Simulation summary

Q: What does DFT-HSE06 give for a neutral Pb-on-Sr antisite in Sr4PbO5 (I4) (30-atom cell)?
A: The mean outward relaxation of the nearest neighbours around the defect is 0.066 Å and the maximum host-atom displacement is 0.183 Å.

Task: estimate the DFT-HSE06 result for a S-for-P substitution (S_P) (site 4 of 8) in thallium pentaphosphide (Pmc21, no. 26) (1 in every 20 substituted).
Answer: calculated largest Eg near the Fermi energy 1.537 eV and calculated HOMO-LUMO energy gap ΔEHL 0.000 eV

Q: What does DFT-PBEsol give for a neutral Sn-on-Co antisite (10-fold site) in HfCoSn (P-62c) (36-atom cell, from the pure elements)?
A: The formation enthalpy is 1.96 eV.

Q: What does DFT-PBEsol give for NiRu2Sc3 (P4/mmm, no. 123)?
A: The elastic tensor component C44 is 49.93 GPa, the Poisson's ratio (Voigt–Reuss–Hill average) is 0.309, the longitudinal sound speed in the polycrystalline material is 5.669 km/s, the transverse sound velocity vt of the polycrystalline aggregate is 2.979 km/s and the Debye temperature from elastic wave velocities is 396.4 K.